transition-state theory on PBEsol predicts that a single Rh adatom at an A-type step on Rh(111) with 50% Mg in the edge row, at every other site (remark: the same calculation in r2SCAN+rVV10 missed its lab check on barriers; the adatom is metastable, as it's lower once it enters or rearranges the surface; the added element's arrangement is assumed; the prefactor is assumed, and may be tenfold off) has a step-edge exchange rate per path for adatom descent at 25 °C of 2.9e+08 s⁻¹, a step-edge exchange rate per path for adatom descent at 100 °C of 1.8e+09 s⁻¹, a step-edge exchange rate per path for adatom descent at 250 °C of 1.4e+10 s⁻¹ and a step-edge exchange rate per path for adatom descent at 400 °C of 4.3e+10 s⁻¹.

transition-state theory on RPBE with PBEsol's prefactor gives a single Cu adatom at a B step (with a triangular microfacet), with Mn in every second site of its edge, of Cu(111) (remark: the same calculation in r2SCAN+rVV10 missed its lab check on barriers; the added element's arrangement is assumed; the prefactor is assumed, and may be tenfold off) a step-edge exchange rate per path for adatom descent at 25 °C of 3.6e+10 s⁻¹ and a step-edge exchange rate per path for adatom descent at 100 °C of 8e+10 s⁻¹.

transition-state theory on RPBE with r²SCAN+rVV10's prefactor gives a single Ir adatom at a B-type step on Ir(111) with W in every other edge site (remark: the same calculation in r2SCAN+rVV10 missed its lab check on barriers; the added element's arrangement is assumed; the prefactor is assumed, and may be tenfold off) a step-edge exchange rate per path for adatom descent at 25 °C of 0.0022 s⁻¹, a step-edge exchange rate per path for adatom descent at 100 °C of 2.4 s⁻¹, a step-edge exchange rate per path for adatom descent at 250 °C of 6900 s⁻¹ and a step-edge exchange rate per path for adatom descent at 400 °C of 570000 s⁻¹.